Relaxed structures from a DFT study of Cu on Si's site at the Si core of the Frank partial of vacancy type in SiC (P63mc)

They can include metastable forms and reference structures, such as a clean host or a free molecule. Learned potentials proposed many of the starting structures, and made any amorphous part.

The defect in the dipole's cell (C360CuSi359, charge +1), relaxed in r2SCAN:
720
Lattice="15.9459 -19.0004 0.0069 16.0182 19.0004 0.1043 0 0 12.3107" pbc="T T T"
C 15.934 -9.076 0.031
Si 19.47 -8.438 0.047
C 21.251 -8.998 0.051
C 14.195 -6.49 0.05
C 19.478 -6.549 0.068
Si 15.98 -5.932 0.066
Si 21.231 -5.873 0.069
C 16.031 -4.06 0.101
C 21.247 -4.005 0.087
C 10.71 -3.708 0.067
Si 17.793 -3.441 0.105
Si 12.549 -3.337 0.101
C 17.877 -1.565 0.144
Si 21.34 -0.935 0.124
C 8.992 2.864 0.12
C 19.493 3.425 0.145
Si 21.243 4.007 0.116
Si 16.034 4.059 0.149
C 10.69 5.604 0.116
Si 7.117 5.744 0.066
C 16.013 5.931 0.122
C 21.276 5.856 0.103
Si 12.458 6.375 0.118
Si 17.771 6.575 0.113
C 7.126 7.653 0.064
C 12.468 8.255 0.096
C 17.769 8.465 0.091
Si 10.659 8.681 0.087
Si 15.991 9.081 0.091
C 10.662 10.566 0.067
C 12.695 -1.511 0.183
Si 10.983 -0.871 0.233
Si 16.134 -0.936 0.156
C 16.135 0.93 0.189
C 21.27 0.906 0.249
Si 14.394 1.551 0.205
Si 19.519 1.56 0.193
C 14.298 3.41 0.161
Si 10.736 3.745 0.153
C 11.048 0.918 0.292
Si 9.226 1.023 0.398
Si 6.356 0.232 1.224
C 25.153 0.435 1.237
C 4.492 -0.356 1.347
C 7.999 -3.317 1.407
C 2.626 -2.9 1.447
Si 4.457 -2.304 1.42
Si 0.788 0.326 1.43
C 16.78 -16.753 1.473
C 18.616 -14.201 1.521
C 13.226 -14.044 1.505
Si 15.028 -13.491 1.516
Si 20.406 -13.519 1.548
C 15.037 -11.573 1.544
C 9.725 -11.111 1.521
Si 13.281 -10.828 1.538
C 7.944 -8.389 1.504
Si 11.512 -8.15 1.54
C 6.164 -5.674 1.478
Si 7.97 -5.223 1.464
Si 24.161 -1.088 1.516
C 30.884 -0.304 1.546
Si 27.14 0.568 1.508
C 6.35 2.286 1.48
Si 2.664 2.878 1.471
C 20.4 -11.589 1.574
Si 18.606 -10.998 1.562
C 18.597 -9.098 1.58
C 13.263 -8.935 1.556
C 23.923 -8.747 1.6
Si 16.828 -8.459 1.577
Si 22.116 -8.309 1.594
C 16.843 -6.569 1.602
C 22.117 -6.436 1.606
C 11.519 -6.267 1.557
Si 18.608 -5.941 1.611
Si 13.338 -5.834 1.591
Si 23.863 -5.714 1.593
C 18.648 -4.065 1.638
C 13.399 -3.984 1.636
C 23.845 -3.883 1.59
Si 15.182 -3.42 1.646
Si 20.396 -3.412 1.636
Si 9.818 -3.011 1.609
Si 25.493 -2.977 1.579
C 29.101 -2.925 1.573
C 27.347 2.519 1.575
Si 29.18 3.024 1.585
Si 8.04 3.306 1.632
Si 23.893 3.743 1.59
C 8.03 5.218 1.618
C 23.93 5.612 1.598
Si 25.749 5.988 1.608
Si 9.777 6.096 1.646
Si 20.417 6.511 1.643
C 9.796 7.982 1.628
Si 7.981 8.371 1.605
C 15.122 8.425 1.634
C 20.419 8.39 1.623
Si 23.994 8.722 1.612
Si 13.328 8.943 1.631
Si 18.655 9.08 1.626
C 13.316 10.846 1.609
C 18.641 10.977 1.608
Si 11.508 11.301 1.604
Si 22.202 11.417 1.604
Si 16.857 11.636 1.605
C 11.489 13.226 1.594
C 16.84 13.558 1.586
Si 13.216 14.094 1.585
Si 18.638 14.175 1.578
Si 14.969 16.758 1.56
C 15.281 -1.554 1.692
C 20.499 -1.545 1.675
Si 13.552 -0.916 1.72
Si 18.734 -0.942 1.686
C 18.719 0.928 1.74
Si 16.967 1.563 1.726
C 11.683 3.321 1.704
C 16.904 3.439 1.692
C 22.084 3.363 1.668
Si 13.412 3.991 1.694
Si 18.645 4.061 1.684
C 13.373 5.842 1.662
C 18.644 5.933 1.656
Si 15.125 6.539 1.656
C 9.952 -1.18 1.801
C 13.575 0.926 1.753
Si 11.832 1.506 1.806
Si 22.033 1.569 1.775
C 8.767 -0.069 2.046
C 7.284 -0.558 2.611
Si 7.181 -2.509 2.901
Si 3.566 0.306 2.919
Cu 24.523 1.152 2.922
C 14.037 -16.69 3.012
Si 15.873 -16.097 3.018
C 15.911 -14.173 3.05
Si 12.375 -13.31 3.05
Si 8.845 -7.849 3.042
C 8.832 -5.95 3.02
Si 5.313 -4.946 3.009
C 5.345 -3.002 2.969
C 1.716 -0.323 2.958
C 3.586 2.238 3.001
Si 5.405 2.908 3.027
Si 17.712 -13.557 3.064
C 17.715 -11.638 3.094
C 12.376 -11.394 3.073
Si 15.94 -10.971 3.088
Si 21.263 -10.887 3.121
Si 10.633 -10.574 3.063
C 15.934 -9.075 3.108
C 21.252 -8.996 3.128
C 10.597 -8.682 3.072
Si 14.176 -8.369 3.101
Si 19.471 -8.437 3.125
Si 24.793 -8.043 3.14
C 14.195 -6.49 3.127
C 19.481 -6.547 3.147
C 24.792 -6.164 3.137
Si 15.98 -5.932 3.144
Si 21.235 -5.871 3.149
Si 10.66 -5.572 3.095
Si 26.506 -5.268 3.135
C 10.71 -3.708 3.144
Si 22.998 -3.33 3.138
C 26.47 -3.296 3.128
Si 28.157 -2.312 3.106
C 23.177 -1.443 3.115
C 28.037 -0.259 3.055
Si 29.958 0.363 3.081
C 24.685 3.085 3.145
Si 26.527 3.287 3.137
C 5.383 4.871 3.08
C 26.587 5.227 3.145
Si 7.117 5.745 3.144
Si 23.083 6.322 3.146
C 7.126 7.654 3.142
C 23.079 8.197 3.149
C 10.659 10.569 3.144
C 21.304 10.847 3.145
C 15.973 10.984 3.148
Si 14.173 11.556 3.144
Si 19.538 11.588 3.143
C 14.144 13.499 3.125
C 19.528 13.508 3.122
Si 15.928 14.191 3.121
C 15.9 16.12 3.1
Si 17.727 16.752 3.088
C 16.032 -4.06 3.178
C 21.259 -4.002 3.167
Si 17.794 -3.441 3.182
Si 12.549 -3.337 3.179
C 17.878 -1.565 3.219
Si 16.135 -0.937 3.232
Si 21.382 -0.933 3.212
C 8.991 2.864 3.197
C 14.3 3.41 3.237
C 19.508 3.422 3.227
Si 10.736 3.745 3.231
Si 21.26 3.996 3.237
Si 16.036 4.059 3.227
C 10.69 5.605 3.193
C 21.283 5.848 3.184
C 16.013 5.931 3.199
Si 12.457 6.376 3.195
Si 17.771 6.574 3.191
C 12.466 8.256 3.174
C 17.768 8.465 3.168
Si 10.658 8.682 3.164
Si 21.323 8.957 3.157
Si 15.991 9.081 3.168
C 12.694 -1.512 3.26
Si 10.982 -0.871 3.311
C 16.137 0.929 3.263
C 21.392 0.912 3.344
Si 14.396 1.55 3.281
Si 19.57 1.561 3.28
C 11.048 0.918 3.369
Si 9.226 1.023 3.475
Si 6.356 0.232 4.301
C 4.492 -0.356 4.425
Si 7.97 -5.223 4.541
C 7.999 -3.317 4.484
C 2.626 -2.9 4.524
Si 4.457 -2.304 4.497
Si 0.79 0.326 4.506
Si 2.665 2.878 4.549
C 16.782 -16.752 4.551
C 18.617 -14.2 4.599
C 13.232 -14.039 4.584
Si 15.031 -13.488 4.593
Si 20.406 -13.519 4.626
C 15.039 -11.571 4.621
C 9.728 -11.103 4.6
Si 18.606 -10.998 4.639
Si 13.283 -10.826 4.615
C 13.263 -8.933 4.632
C 7.943 -8.388 4.581
Si 11.512 -8.149 4.617
C 11.519 -6.267 4.634
C 6.164 -5.673 4.556
C 29.105 -2.925 4.647
Si 24.209 -1.063 4.644
C 30.89 -0.303 4.622
C 25.342 0.403 4.577
Si 27.218 0.533 4.606
C 6.35 2.286 4.557
Si 14.972 16.759 4.636
C 20.4 -11.588 4.651
C 18.597 -9.097 4.658
C 23.923 -8.746 4.678
Si 16.828 -8.459 4.654
Si 22.117 -8.308 4.673
C 16.844 -6.568 4.679
C 22.118 -6.435 4.686
Si 18.609 -5.939 4.688
Si 13.338 -5.834 4.668
Si 23.865 -5.713 4.683
C 18.65 -4.063 4.714
C 13.399 -3.984 4.713
C 23.851 -3.881 4.68
Si 15.182 -3.42 4.723
Si 20.399 -3.407 4.713
Si 9.817 -3.011 4.686
Si 25.502 -2.981 4.683
C 20.505 -1.54 4.744
C 27.375 2.518 4.661
Si 29.192 3.028 4.664
Si 8.04 3.306 4.71
Si 23.887 3.791 4.686
C 8.03 5.218 4.696
C 23.933 5.644 4.682
C 13.373 5.842 4.738
C 18.645 5.932 4.732
Si 25.754 5.998 4.688
Si 9.777 6.096 4.723
Si 15.125 6.539 4.733
Si 20.417 6.511 4.722
C 9.796 7.982 4.706
Si 7.981 8.372 4.683
C 15.122 8.425 4.711
C 20.419 8.391 4.699
Si 23.994 8.723 4.69
Si 13.327 8.944 4.709
Si 18.655 9.08 4.703
C 13.316 10.847 4.686
C 18.641 10.978 4.685
Si 11.508 11.302 4.679
Si 22.202 11.417 4.681
Si 16.857 11.636 4.683
C 11.49 13.227 4.664
C 16.84 13.558 4.663
Si 13.217 14.095 4.66
Si 18.638 14.176 4.656
C 15.281 -1.555 4.768
Si 13.552 -0.916 4.796
Si 18.74 -0.942 4.758
C 13.575 0.926 4.828
C 18.732 0.925 4.804
Si 16.975 1.564 4.793
C 11.683 3.321 4.781
C 16.904 3.438 4.766
C 22.1 3.352 4.776
Si 13.413 3.991 4.771
Si 18.646 4.059 4.766
C 9.952 -1.18 4.878
Si 11.833 1.506 4.882
Si 22.228 1.514 4.979
C 8.767 -0.069 5.123
C 7.284 -0.558 5.689
C 5.345 -3.002 6.047
Si 7.181 -2.509 5.979
C 1.718 -0.323 6.036
Si 3.567 0.307 5.997
Si 24.508 1.266 5.98
C 14.046 -16.691 6.092
Si 15.877 -16.096 6.097
C 15.913 -14.172 6.128
Si 17.713 -13.556 6.141
Si 12.384 -13.296 6.128
Si 10.637 -10.569 6.141
C 10.599 -8.678 6.15
Si 8.846 -7.848 6.12
C 8.832 -5.949 6.098
Si 5.312 -4.945 6.087
C 28.089 -0.269 6.149
C 3.587 2.238 6.079
Si 5.405 2.908 6.105
C 17.716 -11.637 6.171
C 12.383 -11.384 6.151
Si 15.941 -10.97 6.165
Si 21.263 -10.887 6.199
C 15.934 -9.075 6.186
C 21.251 -8.997 6.206
Si 14.176 -8.368 6.178
Si 19.471 -8.437 6.203
Si 24.797 -8.044 6.219
C 14.195 -6.49 6.204
C 19.48 -6.547 6.224
C 24.799 -6.169 6.217
Si 15.98 -5.932 6.221
Si 21.233 -5.868 6.228
Si 10.66 -5.572 6.173
Si 26.519 -5.268 6.216
C 21.253 -3.999 6.245
C 10.71 -3.708 6.221
Si 22.988 -3.315 6.219
C 26.492 -3.325 6.211
Si 28.169 -2.323 6.189
C 23.151 -1.421 6.195
Si 29.974 0.358 6.168
C 24.711 3.092 6.201
Si 26.554 3.328 6.206
C 5.383 4.871 6.158
C 26.604 5.248 6.222
Si 7.117 5.745 6.222
Si 23.074 6.333 6.226
C 7.126 7.654 6.22
C 23.076 8.206 6.228
C 17.768 8.465 6.245
Si 10.659 8.681 6.242
Si 21.321 8.96 6.235
Si 15.991 9.081 6.246
C 10.662 10.566 6.22
C 21.303 10.849 6.222
C 15.973 10.984 6.225
Si 14.173 11.556 6.221
Si 19.537 11.59 6.22
C 14.144 13.498 6.202
C 19.527 13.509 6.199
Si 15.928 14.191 6.198
C 15.901 16.12 6.178
Si 17.728 16.753 6.165
C 16.032 -4.06 6.255
Si 17.794 -3.44 6.259
Si 12.549 -3.337 6.256
C 17.88 -1.564 6.292
C 12.694 -1.511 6.337
Si 16.137 -0.936 6.306
Si 21.355 -0.915 6.302
C 16.141 0.93 6.333
C 8.991 2.864 6.274
C 14.299 3.41 6.313
C 19.495 3.422 6.307
Si 10.736 3.745 6.308
Si 21.25 3.992 6.303
Si 16.035 4.058 6.303
C 10.69 5.605 6.27
C 16.012 5.931 6.275
C 21.276 5.851 6.262
Si 12.458 6.375 6.273
Si 17.771 6.574 6.268
C 12.468 8.255 6.251
Si 10.983 -0.871 6.388
C 11.048 0.918 6.446
C 21.278 0.913 6.439
Si 14.398 1.551 6.354
Si 19.549 1.553 6.367
Si 9.226 1.023 6.553
Si 6.356 0.232 7.379
C 4.492 -0.356 7.503
C 25.275 0.455 7.55
C 16.784 -16.752 7.63
C 6.164 -5.672 7.633
Si 7.97 -5.222 7.619
C 7.999 -3.316 7.562
C 2.626 -2.899 7.603
Si 4.457 -2.304 7.575
Si 0.793 0.326 7.587
C 6.35 2.286 7.635
Si 2.666 2.878 7.627
C 18.617 -14.2 7.677
C 13.234 -14.037 7.661
Si 15.033 -13.487 7.671
Si 20.406 -13.519 7.704
C 15.041 -11.57 7.699
C 20.4 -11.589 7.729
C 9.73 -11.098 7.677
Si 18.606 -10.998 7.717
Si 13.285 -10.822 7.694
C 18.596 -9.097 7.735
C 13.264 -8.931 7.711
Si 16.827 -8.459 7.732
C 7.944 -8.385 7.659
Si 22.116 -8.309 7.75
Si 11.512 -8.147 7.695
C 11.519 -6.265 7.712
Si 13.338 -5.833 7.746
C 29.111 -2.932 7.729
Si 24.229 -1.099 7.707
C 30.901 -0.305 7.705
Si 27.199 0.531 7.659
C 27.371 2.521 7.732
Si 29.193 3.028 7.74
Si 23.881 3.805 7.746
C 11.495 13.218 7.745
C 16.839 13.558 7.741
Si 13.219 14.091 7.74
Si 18.638 14.176 7.734
Si 14.975 16.757 7.717
C 23.923 -8.748 7.756
C 16.842 -6.569 7.757
C 22.116 -6.439 7.763
Si 18.607 -5.94 7.766
Si 23.863 -5.715 7.757
C 18.645 -4.065 7.792
C 13.399 -3.983 7.79
C 23.843 -3.893 7.753
Si 15.182 -3.419 7.8
Si 20.392 -3.408 7.792
Si 9.818 -3.011 7.764
Si 25.494 -2.975 7.754
C 15.281 -1.554 7.844
C 20.487 -1.547 7.828
Si 18.729 -0.938 7.839
Si 8.04 3.306 7.787
C 16.897 3.439 7.845
C 22.095 3.359 7.841
Si 13.412 3.99 7.848
Si 18.639 4.059 7.839
C 8.03 5.218 7.773
C 23.933 5.649 7.752
C 13.373 5.842 7.816
C 18.641 5.934 7.81
Si 25.755 6.006 7.763
Si 9.777 6.096 7.801
Si 15.126 6.538 7.811
Si 20.413 6.514 7.797
C 9.797 7.981 7.783
Si 7.981 8.371 7.761
C 15.123 8.424 7.789
C 20.417 8.394 7.777
Si 23.994 8.727 7.768
Si 13.329 8.942 7.786
Si 18.654 9.081 7.78
C 13.318 10.844 7.764
C 18.64 10.979 7.763
Si 11.51 11.298 7.758
Si 22.201 11.419 7.759
Si 16.857 11.636 7.76
Si 13.553 -0.916 7.873
C 13.576 0.927 7.904
C 18.698 0.927 7.89
Si 16.961 1.564 7.876
C 11.683 3.321 7.858
C 9.953 -1.18 7.956
Si 11.833 1.506 7.959
Si 22.171 1.513 8.016
C 8.768 -0.069 8.201
C 7.284 -0.558 8.766
Si 24.482 1.277 8.997
C 5.345 -3.002 9.125
Si 7.181 -2.509 9.056
C 1.717 -0.323 9.117
Si 3.567 0.306 9.077
C 14.042 -16.692 9.169
Si 15.875 -16.097 9.174
C 15.913 -14.173 9.206
Si 17.713 -13.556 9.219
Si 12.382 -13.297 9.203
C 17.716 -11.637 9.249
C 12.382 -11.385 9.228
Si 15.941 -10.971 9.244
Si 10.637 -10.568 9.218
C 10.599 -8.678 9.228
Si 8.846 -7.848 9.198
C 8.832 -5.949 9.176
Si 5.312 -4.945 9.165
C 28.069 -0.271 9.212
Si 29.965 0.357 9.239
C 3.586 2.238 9.158
Si 5.405 2.908 9.183
C 5.383 4.871 9.236
Si 17.728 16.752 9.245
Si 21.263 -10.888 9.276
C 15.934 -9.075 9.264
C 21.251 -8.998 9.283
Si 14.176 -8.368 9.257
Si 19.471 -8.438 9.28
Si 24.798 -8.044 9.295
C 14.194 -6.489 9.283
C 19.478 -6.549 9.302
C 24.799 -6.171 9.292
Si 15.979 -5.932 9.299
Si 21.232 -5.871 9.304
Si 10.661 -5.572 9.251
Si 26.52 -5.269 9.291
C 16.029 -4.061 9.333
C 21.249 -4.004 9.322
C 10.711 -3.708 9.299
Si 17.79 -3.441 9.336
Si 12.55 -3.337 9.334
Si 22.985 -3.322 9.288
C 26.491 -3.336 9.286
Si 28.16 -2.33 9.263
C 23.147 -1.426 9.263
C 24.697 3.094 9.261
Si 26.545 3.326 9.276
C 26.601 5.247 9.297
C 10.69 5.604 9.348
Si 7.117 5.744 9.299
C 21.275 5.855 9.337
Si 23.074 6.335 9.299
Si 17.769 6.575 9.345
C 7.126 7.653 9.297
C 23.076 8.206 9.305
C 12.469 8.254 9.329
C 17.768 8.466 9.323
Si 10.66 8.68 9.32
Si 21.321 8.961 9.312
Si 15.991 9.081 9.324
C 10.663 10.564 9.299
C 21.303 10.849 9.3
C 15.973 10.984 9.303
Si 14.174 11.554 9.3
Si 19.537 11.59 9.298
C 14.145 13.497 9.282
C 19.527 13.509 9.277
Si 15.928 14.19 9.278
C 15.901 16.119 9.259
C 17.87 -1.566 9.371
C 12.696 -1.511 9.415
Si 16.13 -0.936 9.386
Si 21.352 -0.918 9.37
C 16.129 0.93 9.416
Si 14.391 1.551 9.435
Si 19.535 1.554 9.435
C 8.992 2.864 9.352
C 14.296 3.41 9.392
C 19.492 3.423 9.381
Si 10.736 3.745 9.386
Si 21.245 3.997 9.368
Si 16.031 4.059 9.38
C 16.011 5.931 9.354
Si 12.459 6.374 9.351
Si 10.984 -0.871 9.465
C 11.049 0.918 9.524
C 21.268 0.912 9.508
Si 9.227 1.023 9.63
Si 6.357 0.232 10.457
C 25.26 0.446 10.55
C 7.999 -3.316 10.64
C 4.493 -0.356 10.581
C 16.78 -16.753 10.708
C 13.23 -14.04 10.738
Si 15.03 -13.489 10.749
C 7.943 -8.387 10.737
C 6.164 -5.673 10.711
Si 7.97 -5.223 10.697
C 2.626 -2.9 10.681
Si 4.457 -2.304 10.653
Si 0.787 0.326 10.666
Si 27.181 0.529 10.717
C 6.35 2.286 10.713
Si 2.664 2.878 10.705
C 18.616 -14.201 10.755
Si 20.406 -13.52 10.781
C 15.039 -11.571 10.777
C 20.4 -11.589 10.807
C 9.73 -11.1 10.753
Si 18.606 -10.999 10.795
Si 13.284 -10.824 10.771
C 18.596 -9.098 10.813
C 13.264 -8.932 10.789
C 23.923 -8.749 10.833
Si 16.827 -8.46 10.81
Si 22.116 -8.31 10.827
Si 11.512 -8.148 10.774
C 16.842 -6.57 10.835
C 22.115 -6.44 10.84
C 11.519 -6.266 10.791
Si 18.606 -5.941 10.843
Si 13.338 -5.833 10.824
Si 23.862 -5.717 10.829
C 23.841 -3.896 10.827
Si 9.818 -3.011 10.842
Si 25.491 -2.98 10.822
C 29.104 -2.928 10.808
Si 24.22 -1.109 10.763
C 30.884 -0.305 10.784
C 27.362 2.517 10.804
Si 29.186 3.025 10.814
Si 23.877 3.806 10.811
C 23.932 5.647 10.827
Si 25.754 6.004 10.839
Si 7.981 8.371 10.838
Si 23.994 8.724 10.845
C 13.318 10.843 10.842
C 18.64 10.978 10.841
Si 11.51 11.298 10.836
Si 22.202 11.418 10.837
Si 16.857 11.636 10.838
C 11.494 13.217 10.825
C 16.839 13.558 10.819
Si 13.216 14.091 10.818
Si 18.638 14.176 10.812
Si 14.969 16.757 10.795
C 18.642 -4.067 10.869
C 13.399 -3.984 10.869
Si 15.182 -3.419 10.879
Si 20.389 -3.412 10.865
C 15.281 -1.554 10.925
C 20.478 -1.549 10.898
Si 18.722 -0.942 10.913
Si 8.04 3.306 10.865
C 11.683 3.321 10.937
C 16.896 3.44 10.923
C 22.089 3.365 10.908
Si 13.412 3.99 10.927
Si 18.637 4.062 10.912
C 8.03 5.217 10.851
C 13.373 5.842 10.895
C 18.641 5.935 10.888
Si 9.777 6.096 10.879
Si 15.126 6.538 10.889
Si 20.413 6.516 10.871
C 9.797 7.981 10.861
C 15.123 8.424 10.867
C 20.417 8.394 10.855
Si 13.329 8.942 10.864
Si 18.654 9.081 10.858
C 9.953 -1.179 11.034
Si 13.552 -0.916 10.953
C 13.575 0.927 10.986
C 18.694 0.925 10.965
Si 11.832 1.506 11.039
Si 16.954 1.564 10.954
Si 22.168 1.52 11.057
C 8.768 -0.069 11.279
C 7.284 -0.558 11.844
Si 24.466 1.265 11.992
Si 7.181 -2.509 12.134
C 14.033 -16.692 12.247
Si 5.313 -4.946 12.242
C 5.346 -3.002 12.202
C 1.716 -0.324 12.193
Si 3.566 0.306 12.153
C 3.586 2.237 12.235
Si 15.871 -16.098 12.252
C 15.91 -14.174 12.284
Si 17.711 -13.557 12.297
Si 12.378 -13.302 12.281
C 17.715 -11.638 12.327
C 12.379 -11.389 12.305
Si 15.94 -10.972 12.321
Si 10.634 -10.573 12.297
C 10.598 -8.681 12.307
Si 14.176 -8.369 12.335
Si 8.846 -7.849 12.276
C 8.832 -5.95 12.254
Si 10.66 -5.572 12.329
Si 28.15 -2.326 12.341
C 23.123 -1.435 12.323
C 28.017 -0.266 12.295
Si 29.951 0.361 12.322
Si 5.405 2.908 12.261
C 24.693 3.073 12.322
Si 26.538 3.32 12.348
C 5.383 4.871 12.313
C 15.899 16.119 12.335
Si 17.727 16.752 12.322
Si 21.263 -10.888 12.354
Si 24.796 -8.045 12.372
C 24.797 -6.171 12.369
Si 26.516 -5.271 12.367
Si 22.979 -3.327 12.357
C 26.484 -3.332 12.361
C 26.596 5.239 12.373
Si 23.078 6.323 12.379
C 23.078 8.199 12.384
Si 21.322 8.957 12.391
C 21.304 10.847 12.378
C 15.973 10.984 12.381
Si 14.173 11.555 12.377
Si 19.538 11.589 12.376
C 14.144 13.498 12.36
C 19.528 13.508 12.355
Si 15.928 14.19 12.355
